Relaxed structures from a DFT study of the etch step CF4(g) → CF3 (on 1 O and 1 Zr) + F (on 2 Zr) (CF4 breaking its C-F bond) on bare monoclinic ZrO2(001)

They can include metastable forms, forms that only their symmetry keeps from distorting, and reference structures, such as a clean host or a free molecule. Many lattices were held, and may come from another functional. Learned potentials proposed many of the starting structures, and made any amorphous part.

A slab (1 C, 4 F, 64 O and 32 Zr atoms), relaxed in r2SCAN+rVV10 with the first 24 atoms held:
101
Lattice="10.2553 0 0 0 10.4642 0 0 0 25" pbc="T T F"
O 4.068 3.734 6
O 9.196 3.734 6
O 4.068 8.966 6
O 9.196 8.966 6
O 1.314 1.067 6.239
O 6.441 1.067 6.239
O 1.314 6.299 6.239
O 6.441 6.299 6.239
Zr 2.827 5.001 6.896
Zr 7.954 5.001 6.896
Zr 2.827 10.233 6.896
Zr 7.954 10.233 6.896
Zr 0.121 2.426 7.085
Zr 5.249 2.426 7.085
Zr 0.121 7.658 7.085
Zr 5.249 7.658 7.085
O 1.55 3.726 7.686
O 6.678 3.726 7.686
O 1.55 8.959 7.686
O 6.678 8.959 7.686
O 3.697 1.302 7.989
O 8.825 1.302 7.989
O 3.697 6.534 7.989
O 8.825 6.534 7.989
O 3.951 3.993 8.615
O 9.08 3.992 8.612
O 3.951 9.224 8.613
O 9.079 9.225 8.613
O 0.929 1.586 8.97
O 6.056 1.586 8.971
O 0.929 6.818 8.971
O 6.056 6.819 8.971
Zr 2.487 2.845 9.508
Zr 7.617 2.845 9.505
Zr 2.487 8.077 9.507
Zr 7.615 8.077 9.505
Zr 4.806 0.24 9.81
Zr 9.933 0.241 9.812
Zr 4.806 5.474 9.813
Zr 9.934 5.472 9.811
O 1.225 4.188 10.344
O 6.355 4.191 10.339
O 1.224 9.419 10.344
O 6.354 9.42 10.342
O 3.268 1.335 10.733
O 8.394 1.336 10.734
O 3.266 6.567 10.738
O 8.396 6.568 10.736
O 8.739 3.904 11.245
O 3.606 3.904 11.256
O 3.605 9.132 11.25
O 8.734 9.135 11.251
O 5.647 1.046 11.647
O 0.521 1.053 11.644
O 0.522 6.284 11.648
O 5.648 6.282 11.648
Zr 2.068 5 12.179
Zr 7.196 4.997 12.171
Zr 2.068 10.232 12.174
Zr 7.194 10.228 12.176
Zr 4.392 2.393 12.48
Zr 9.52 2.398 12.48
Zr 4.385 7.624 12.485
Zr 9.516 7.628 12.48
O 5.953 3.646 13.006
O 0.826 3.652 13.024
O 0.806 8.898 13.021
O 5.939 8.887 13.019
O 8.052 1.248 13.371
O 2.922 1.252 13.37
O 2.922 6.472 13.383
O 8.046 6.482 13.373
O 3.183 3.938 14.019
O 8.314 3.936 13.976
O 3.173 9.171 13.983
O 8.301 9.168 13.993
O 0.198 1.517 14.302
O 5.317 1.523 14.309
O 0.192 6.749 14.306
O 5.315 6.746 14.31
Zr 1.624 2.817 14.912
Zr 6.764 2.816 14.891
Zr 6.748 8.046 14.902
Zr 1.615 8.062 14.902
Zr 4.043 0.233 15.083
Zr 9.172 0.24 15.086
Zr 4.038 5.475 15.115
Zr 9.161 5.474 15.084
O 0.396 4.162 15.747
O 5.61 4.2 15.728
O 0.419 9.411 15.759
O 5.556 9.406 15.751
O 2.783 1.471 15.987
O 7.94 1.509 15.99
O 7.931 6.747 15.992
O 2.818 6.802 15.99
F 3.039 4.206 17.112
F 1.578 5.321 18.303
C 2.716 4.683 18.36
F 3.688 5.481 18.742
F 2.626 3.643 19.158

A slab (1 C, 4 F, 64 O and 32 Zr atoms), relaxed in r2SCAN+rVV10 with the first 24 atoms held:
101
Lattice="10.2553 0 0 0 10.4642 0 0 0 25" pbc="T T F"
O 4.068 3.734 6
O 9.196 3.734 6
O 4.068 8.966 6
O 9.196 8.966 6
O 1.314 1.067 6.239
O 6.441 1.067 6.239
O 1.314 6.299 6.239
O 6.441 6.299 6.239
Zr 2.827 5.001 6.896
Zr 7.954 5.001 6.896
Zr 2.827 10.233 6.896
Zr 7.954 10.233 6.896
Zr 0.121 2.426 7.085
Zr 5.249 2.426 7.085
Zr 0.121 7.658 7.085
Zr 5.249 7.658 7.085
O 1.55 3.726 7.686
O 6.678 3.726 7.686
O 1.55 8.959 7.686
O 6.678 8.959 7.686
O 3.697 1.302 7.989
O 8.825 1.302 7.989
O 3.697 6.534 7.989
O 8.825 6.534 7.989
O 3.958 3.996 8.586
O 9.085 3.991 8.613
O 3.953 9.22 8.611
O 9.08 9.23 8.614
O 0.927 1.583 8.975
O 6.055 1.586 8.97
O 0.922 6.818 8.988
O 6.052 6.826 8.977
Zr 2.502 2.836 9.488
Zr 7.627 2.833 9.503
Zr 2.488 8.079 9.51
Zr 7.619 8.074 9.504
Zr 4.819 0.225 9.812
Zr 9.924 0.248 9.819
Zr 4.799 5.471 9.804
Zr 9.935 5.462 9.829
O 6.381 4.216 10.307
O 1.218 9.425 10.347
O 1.217 4.159 10.353
O 6.363 9.408 10.351
O 3.269 1.319 10.731
O 8.381 1.318 10.726
O 3.248 6.555 10.742
O 8.385 6.56 10.751
O 3.634 3.893 11.16
O 8.763 3.9 11.248
O 3.59 9.117 11.239
O 8.739 9.124 11.247
O 5.658 1.034 11.628
O 0.516 1.064 11.676
O 0.495 6.257 11.686
O 5.619 6.268 11.668
Zr 7.198 4.993 12.139
Zr 2.099 4.977 12.152
Zr 2.06 10.222 12.161
Zr 7.221 10.254 12.174
Zr 4.409 2.413 12.429
Zr 9.583 2.459 12.538
Zr 4.347 7.606 12.514
Zr 9.502 7.63 12.489
O 6.024 3.579 12.918
O 0.785 8.888 13.008
O 5.854 8.978 13.032
O 0.88 3.688 13.115
O 2.884 1.304 13.365
O 8.101 1.291 13.363
O 2.856 6.452 13.395
O 7.948 6.534 13.394
O 3.328 3.901 13.789
O 3.145 9.156 13.933
O 8.315 3.992 13.969
O 8.264 9.217 13.961
O 5.315 1.533 14.274
O 5.225 6.806 14.346
O 0.237 1.602 14.408
O 0.08 6.768 14.382
Zr 1.947 2.658 14.853
Zr 6.783 2.812 14.857
Zr 1.578 8.055 14.913
Zr 6.66 8.122 14.868
Zr 4.136 0.131 15.024
Zr 9.19 0.268 15.087
Zr 3.956 5.417 15.14
Zr 8.89 5.639 15.092
O 5.677 4.26 15.621
O 0.297 4.186 15.812
O 0.384 9.41 15.757
O 5.55 9.435 15.838
O 2.826 1.242 15.965
O 7.909 1.488 15.973
O 2.779 6.841 15.971
O 7.79 6.922 16.03
F 2.827 3.98 16.267
C 10.203 4.021 17.04
F 8.776 4.373 17.104
F 0.037 2.772 17.501
F 0.498 4.837 17.936

A slab (1 C, 4 F, 64 O and 32 Zr atoms), relaxed in r2SCAN+rVV10 with the first 24 atoms held:
101
Lattice="10.2553 0 0 0 10.4642 0 0 0 25" pbc="T T F"
O 4.068 3.734 6
O 9.196 3.734 6
O 4.068 8.966 6
O 9.196 8.966 6
O 1.314 1.067 6.239
O 6.441 1.067 6.239
O 1.314 6.299 6.239
O 6.441 6.299 6.239
Zr 2.827 5.001 6.896
Zr 7.954 5.001 6.896
Zr 2.827 10.233 6.896
Zr 7.954 10.233 6.896
Zr 0.121 2.426 7.085
Zr 5.249 2.426 7.085
Zr 0.121 7.658 7.085
Zr 5.249 7.658 7.085
O 1.55 3.726 7.686
O 6.678 3.726 7.686
O 1.55 8.959 7.686
O 6.678 8.959 7.686
O 3.697 1.302 7.989
O 8.825 1.302 7.989
O 3.697 6.534 7.989
O 8.825 6.534 7.989
O 3.95 3.993 8.616
O 9.08 3.992 8.611
O 3.951 9.224 8.612
O 9.079 9.225 8.613
O 0.929 1.586 8.968
O 6.056 1.586 8.97
O 0.929 6.818 8.97
O 6.055 6.819 8.97
Zr 2.486 2.845 9.508
Zr 7.617 2.844 9.505
Zr 2.488 8.076 9.507
Zr 7.615 8.077 9.505
Zr 4.807 0.239 9.81
Zr 9.934 0.241 9.811
Zr 4.807 5.473 9.813
Zr 9.935 5.471 9.811
O 1.226 4.188 10.346
O 6.357 4.191 10.339
O 1.227 9.42 10.342
O 6.356 9.421 10.342
O 3.271 1.336 10.733
O 8.398 1.337 10.734
O 3.268 6.568 10.738
O 8.398 6.569 10.735
O 8.741 3.906 11.246
O 3.609 9.134 11.25
O 8.737 9.137 11.25
O 3.608 3.905 11.258
O 5.65 1.048 11.646
O 0.526 1.057 11.641
O 0.525 6.285 11.647
O 5.651 6.284 11.648
Zr 2.072 5.002 12.18
Zr 7.201 4.999 12.171
Zr 2.073 10.235 12.173
Zr 7.199 10.23 12.175
Zr 4.397 2.394 12.48
Zr 9.525 2.4 12.479
Zr 4.389 7.624 12.486
Zr 9.52 7.629 12.479
O 5.958 3.648 13.007
O 0.831 3.655 13.026
O 0.813 8.898 13.018
O 5.945 8.888 13.018
O 2.927 1.253 13.37
O 8.056 1.251 13.37
O 2.927 6.474 13.383
O 8.051 6.484 13.372
O 3.188 3.941 14.023
O 8.319 3.94 13.978
O 3.178 9.174 13.983
O 8.306 9.172 13.992
O 0.202 1.521 14.301
O 5.322 1.526 14.308
O 5.318 6.749 14.311
O 0.197 6.752 14.306
Zr 1.628 2.82 14.914
Zr 6.769 2.82 14.891
Zr 6.753 8.05 14.901
Zr 1.62 8.066 14.901
Zr 4.048 0.237 15.083
Zr 9.176 0.244 15.085
Zr 4.043 5.476 15.118
Zr 9.168 5.477 15.085
O 5.617 4.204 15.731
O 5.563 9.41 15.749
O 0.407 4.168 15.751
O 0.425 9.416 15.757
O 2.791 1.478 15.988
O 7.943 1.512 15.989
O 7.936 6.75 15.99
O 2.821 6.803 15.989
F 3.08 4.224 17.164
F 1.608 5.339 18.334
C 2.775 4.752 18.391
F 3.722 5.608 18.705
F 2.751 3.756 19.249

A slab (1 C, 4 F, 64 O and 32 Zr atoms), relaxed in r2SCAN+rVV10 with the first 24 atoms held:
101
Lattice="10.2553 0 0 0 10.4642 0 0 0 25" pbc="T T F"
O 4.068 3.734 6
O 9.196 3.734 6
O 4.068 8.966 6
O 9.196 8.966 6
O 1.314 1.067 6.239
O 6.441 1.067 6.239
O 1.314 6.299 6.239
O 6.441 6.299 6.239
Zr 2.827 5.001 6.896
Zr 7.954 5.001 6.896
Zr 2.827 10.233 6.896
Zr 7.954 10.233 6.896
Zr 0.121 2.426 7.085
Zr 5.249 2.426 7.085
Zr 0.121 7.658 7.085
Zr 5.249 7.658 7.085
O 1.55 3.726 7.686
O 6.678 3.726 7.686
O 1.55 8.959 7.686
O 6.678 8.959 7.686
O 3.697 1.302 7.989
O 8.825 1.302 7.989
O 3.697 6.534 7.989
O 8.825 6.534 7.989
O 3.951 3.992 8.613
O 9.079 3.993 8.613
O 3.951 9.225 8.616
O 9.081 9.225 8.611
O 0.929 1.586 8.971
O 6.055 1.588 8.971
O 0.929 6.819 8.969
O 6.056 6.818 8.97
Zr 2.487 2.845 9.508
Zr 7.616 2.844 9.506
Zr 2.486 8.077 9.508
Zr 7.617 8.077 9.504
Zr 4.806 0.242 9.814
Zr 9.934 0.239 9.812
Zr 4.807 5.471 9.809
Zr 9.934 5.473 9.811
O 1.226 4.189 10.342
O 6.354 4.187 10.342
O 1.228 9.422 10.343
O 6.358 9.425 10.336
O 3.267 1.335 10.739
O 8.397 1.336 10.737
O 3.27 6.568 10.734
O 8.397 6.569 10.734
O 8.742 9.137 11.244
O 3.607 3.901 11.251
O 8.735 3.904 11.25
O 3.608 9.137 11.259
O 0.522 1.051 11.648
O 0.525 6.287 11.641
O 5.648 6.277 11.645
O 5.648 1.049 11.65
Zr 2.07 5.001 12.174
Zr 7.195 4.996 12.175
Zr 2.07 10.234 12.179
Zr 7.2 10.23 12.17
Zr 4.387 2.392 12.487
Zr 9.516 2.396 12.481
Zr 4.395 7.624 12.48
Zr 9.523 7.63 12.478
O 0.811 3.664 13.017
O 5.944 3.652 13.02
O 0.833 8.882 13.021
O 5.962 8.872 13
O 2.924 1.241 13.384
O 8.047 1.249 13.376
O 2.923 6.485 13.372
O 8.054 6.48 13.369
O 3.177 3.94 13.986
O 8.305 3.935 13.994
O 3.189 9.172 14.026
O 8.325 9.167 13.977
O 0.191 1.52 14.306
O 5.314 1.514 14.316
O 0.198 6.751 14.301
O 5.322 6.75 14.305
Zr 1.618 2.83 14.902
Zr 6.752 2.812 14.904
Zr 1.627 8.047 14.91
Zr 6.771 8.044 14.884
Zr 4.038 0.244 15.121
Zr 9.168 0.241 15.088
Zr 4.047 5.467 15.087
Zr 9.175 5.472 15.086
O 0.421 9.406 15.747
O 5.62 9.427 15.72
O 0.423 4.183 15.759
O 5.559 4.173 15.752
O 7.932 1.512 15.994
O 2.808 1.567 15.989
O 2.797 6.719 15.991
O 7.942 6.74 15.989
F 3.203 9.526 17.28
F 4.571 0.483 18.189
C 3.646 10.043 18.459
F 2.633 0.129 19.083
F 4.157 9.066 19.17

A slab (1 C, 4 F, 64 O and 32 Zr atoms), relaxed in r2SCAN+rVV10 with the first 24 atoms held:
101
Lattice="10.2553 0 0 0 10.4642 0 0 0 25" pbc="T T F"
O 4.068 3.734 6
O 9.196 3.734 6
O 4.068 8.966 6
O 9.196 8.966 6
O 1.314 1.067 6.239
O 6.441 1.067 6.239
O 1.314 6.299 6.239
O 6.441 6.299 6.239
Zr 2.827 5.001 6.896
Zr 7.954 5.001 6.896
Zr 2.827 10.233 6.896
Zr 7.954 10.233 6.896
Zr 0.121 2.426 7.085
Zr 5.249 2.426 7.085
Zr 0.121 7.658 7.085
Zr 5.249 7.658 7.085
O 1.55 3.726 7.686
O 6.678 3.726 7.686
O 1.55 8.959 7.686
O 6.678 8.959 7.686
O 3.697 1.302 7.989
O 8.825 1.302 7.989
O 3.697 6.534 7.989
O 8.825 6.534 7.989
O 3.95 3.993 8.614
O 9.078 3.992 8.614
O 3.951 9.224 8.614
O 9.078 9.224 8.615
O 0.93 1.585 8.968
O 6.057 1.586 8.968
O 0.93 6.817 8.968
O 6.057 6.818 8.968
Zr 2.486 2.845 9.507
Zr 7.613 2.846 9.508
Zr 2.487 8.078 9.507
Zr 7.613 8.078 9.508
Zr 4.808 0.241 9.811
Zr 9.933 0.242 9.81
Zr 4.805 5.474 9.811
Zr 9.933 5.473 9.81
O 1.222 4.184 10.346
O 6.351 4.188 10.345
O 1.225 9.421 10.342
O 6.354 9.421 10.345
O 3.271 1.338 10.735
O 8.398 1.338 10.735
O 3.27 6.571 10.735
O 8.399 6.57 10.734
O 3.605 3.906 11.254
O 8.733 3.905 11.255
O 3.609 9.139 11.252
O 8.735 9.139 11.256
O 0.526 1.054 11.643
O 5.654 1.057 11.642
O 0.525 6.286 11.641
O 5.654 6.29 11.642
Zr 2.064 4.998 12.178
Zr 7.194 5.001 12.177
Zr 2.068 10.231 12.175
Zr 7.198 10.236 12.179
Zr 4.39 2.395 12.48
Zr 9.521 2.395 12.481
Zr 4.394 7.63 12.481
Zr 9.522 7.628 12.479
O 0.817 3.656 13.029
O 5.94 3.663 13.023
O 0.825 8.883 13.017
O 5.951 8.89 13.023
O 2.927 1.243 13.373
O 8.06 1.248 13.375
O 2.931 6.475 13.371
O 8.055 6.482 13.373
O 3.178 3.929 14.002
O 8.307 3.935 14.001
O 3.187 9.161 13.997
O 8.314 9.174 14.009
O 0.2 1.509 14.304
O 5.33 1.51 14.293
O 0.204 6.736 14.295
O 5.33 6.745 14.301
Zr 1.627 2.811 14.912
Zr 6.75 2.816 14.905
Zr 1.632 8.038 14.9
Zr 6.762 8.044 14.904
Zr 4.059 0.231 15.087
Zr 9.178 0.243 15.109
Zr 4.052 5.466 15.087
Zr 9.18 5.467 15.09
O 0.432 9.384 15.746
O 0.437 4.175 15.756
O 5.555 4.171 15.758
O 5.567 9.4 15.754
O 2.829 1.507 15.989
O 7.907 1.501 15.986
O 2.809 6.728 15.989
O 7.94 6.735 15.989
F 0.235 1.447 17.386
F 1.6 0.077 18.393
C 0.895 1.178 18.531
F 1.68 2.198 18.812
F 0 1.02 19.491
